DFT results

crystal  symmetry  case  functional  remark  result
NaAcSbH  P-6m2, no. 187  -  HSE  -  volume 23.5 Å³ per atom
In2Ga2NAs3  Cm, no. 8  -  HSE  -  energy of mixing from Ga4NAs3 and In4NAs3 in the Cm structure -18.76 meV/atom
ZrTiNi2Ge4  P4mm, no. 99  -  MACE-MPA-0 (machine-learned potential)  -  lowest optical phonon at the zone centre (negative if imaginary) 87.03 cm⁻¹
Pd7Pb  I4/mmm, no. 139  -  GGA-PBEsol  without LO-TO splitting  highest zone-center phonon 211 cm⁻¹
V2Sn  I4/mmm, no. 139  (100)-plane biaxial strain: -2%  GAM  -  computed band gap 0.00 eV
N2SeS2O2  C2/c, no. 15  under 1 GPa pressure  r²SCAN+D3(BJ)  -  lattice constant a 16.03 Å; lattice constant b 4.365 Å; lattice constant c 6.713 Å; density 2.905 g/cm³; mean distance to the nearest neighbour 1.536 Å; shortest distance from Se to its first shell of neighbours 1.812 Å
CaPtPb2O6  Cmmm, no. 65  +4.5% strain along the [100] axis, no transverse cell relaxation  WC  doubtful: the average over energy may be far from the value at the Fermi level itself, and can even change the other way  density of states within about 0.2 eV of the Fermi level 0.304 states/eV per atom
Zn4SeS2Te  Pmm2, no. 25  -  r²SCAN+rVV10  -  electron effective mass 0.31 electron masses